Simulation summary

* tetragonal Cs₃CdBr₅ (space group I4/mcm): r2SCAN and r2SCAN+rVV10 highest longitudinal-optic (LO) polar mode frequency 206 cm^-1
* Ba2Ta15O32 (space group R-3), at 600 K: r2SCAN (remark: metallic, and in good metals electrons carry most of the heat; the lattice part leaves out scattering by electrons, so may be too high) lattice contribution to the thermal conductivity along a within one grain of size 100 nm 1.4 W/(m K), intragrain lattice thermal conductivity along b for a grain size of 100 nm 1.4 W/(m K), grain-interior phonon thermal conductivity parallel to c at 100 nm grain size 1.1 W/(m K)
* tetragonal Mg₂HgZnS₄ (space group I-42m): r2SCAN largest linear electro-optic coefficient 4.20 pm/V, maximum electro-optic figure of merit n³r 49.8 pm/V, max. EO figure of merit n³r/εr (εr parallel to the field) 5.42 pm/V
* δ-uranium(VI) oxide, hole carriers: r2SCAN + SOC (remark: The undoped crystal's own electrons and holes change the coefficient by 10 μV/K or more up to 10¹⁸ per cm³ at 900 K, and the second set's often at heavier doping and lower temperature too. Those values hang on the gap, and on giving electrons and holes the same relaxation time. r2SCAN usually makes a gap too narrow. HSE06 gives these bands a gap of 2.39 eV) thermopower at room temperature for a doping level of 1e+18 cm⁻³ 519 μV K⁻¹, thermopower at room temperature for a doping level of 1e+19 cm⁻³ 323 μV K⁻¹, thermopower at room temperature for a doping level of 1e+20 cm⁻³ 144 μV K⁻¹, thermopower at room temperature for a doping level of 1e+21 cm⁻³ 38 μV K⁻¹
* monoclinic B₂S₂O₉ (space group C2): r2SCAN+rVV10 rate of change of the top mode's frequency with pressure 5.3 cm-1/GPa, Gruneisen parameter of the highest phonon mode 0.11, γ_min for phonon modes with ω ≥ 50 cm-1 -0.06, K 30 GPa
* monoclinic Cu₂HgSiSeS₃ (space group Cm), hole carriers: HSE06 + SOC largest ratio of power factor to scattering time at room temperature with a thermopower of at least 100 μV/K in magnitude 23 ×10¹⁰ W/(m K² s)
* rhombohedral YBiO₃ (space group R-3), temperature: 300 K: r2SCAN median mean free path (MFP) of heat-conducting phonons 28 nm, median speed of heat-carrying phonons 2.2 km s⁻¹, median τph (heat carriers) 13 ps
* orthorhombic CuIrSiS₄ (space group Imma), hole carriers: r2SCAN + SOC (remark: The undoped crystal's own electrons and holes change the coefficient by 10 μV/K or more up to 10¹⁸ per cm³ at 900 K, and the second set's often at heavier doping and lower temperature too. Those values hang on the gap, and on giving electrons and holes the same relaxation time. r2SCAN usually makes a gap too narrow. HSE06 gives these bands a gap of 2.05 eV) thermopower at 900 K for a doping level of 1e+18 cm⁻³ 800 μV K⁻¹, thermopower at 900 K for a doping level of 1e+19 cm⁻³ 613 μV K⁻¹, thermopower at 900 K for a doping level of 1e+20 cm⁻³ 414 μV K⁻¹, thermopower at 900 K for a doping level of 1e+21 cm⁻³ 217 μV K⁻¹